Computed values

DFT (PBEsol) run on TaTiO4 [P-4m2] finished: mean atomic volume = 10.1 Å3/atom